LDA run on SrPd2Au in R-3m finished: electronic density of states near the Fermi level (within about 0.2 eV) = 0.415 states/eV per atom, mean magnitude of the group velocity on the Fermi surface = 7.121 10⁵ m/s
r2SCAN run on rhombohedral CdGaSbS in R3m finished: V/N = 27.2 Å^3/atom
LDA run on TiPtPd2 in P4/mmm finished: V/N = 14.2 Å^3/atom
r2SCAN run on BeCd3TeS3 in R3m, on the lattice of BeHg3TeS3 finished: lowest zone-center optical phonon frequency (negative if imaginary) = 47.72 cm⁻¹
optB86b-vdW run on trigonal ordered Mg1.5Hg0.5MnS3 in P3m1 (remark: not the ground state; doubtful: it includes the strain energy of another functional's geometry) finished: E_f = -0.98 eV per atom
PBEsol run on trigonal Mg2ZnAs2 in P3m1 finished: cell length a = 4.131 angstrom, lattice constant c = 6.694 angstrom, volumetric mass density = 4.428 g cm⁻³, average nearest-neighbor distance = 2.608 angstrom
r2SCAN+D3(BJ) run on monoclinic HfZr2S2Se2Te2 in Cm, +2.4% biaxial strain in the (001) plane finished: cell length a = 15.26 angstrom, cell length b = 3.869 angstrom, lattice constant c = 8.907 angstrom, volumetric mass density = 5.543 g cm⁻³, average nearest-neighbor distance = 2.660 angstrom, shortest S–neighbor distance in the first coordination shell = 2.492 angstrom
r2SCAN+D3(BJ)-ATM run on tetragonal LaSeBr in P4/nmm finished: theoretical minimum vertical band gap = 1.223 eV
PBEsol run on fluorite-type strontium chloride finished: cell length a = 6.914 angstrom, volumetric mass density = 3.185 g cm⁻³, average nearest-neighbor distance = 2.994 angstrom, average distance from Sr to its 8 nearest neighbors = 2.994 angstrom; vs experiment: a = 6.99 Å (CaF2 type), density = 3.094 g/cm³
MACE-MPA-0 (machine-learned potential) run on cubic ZrAgIn in F-43m finished: longitudinal sound speed in the polycrystalline material = 4.077 km s⁻¹, S-wave velocity of the polycrystalline material = 2.033 km s⁻¹, θD from the mean sound velocity = 237.6 K
r2SCAN run on tetragonal ordered CsCaSb0.25P0.25As0.5 in I4mm finished: highest zone-center phonon frequency of the computed cell = 248.7 cm⁻¹, excess enthalpy over a mechanical mixture of P4mm Cs2Ca2PAs and P4mm Cs2Ca2SbAs = 1.532 meV/atom
WC run on orthorhombic Pb2HgSnS4 in Pmm2 finished: electronic density of states near the Fermi level (within about 0.2 eV) = 0.130 states/eV per atom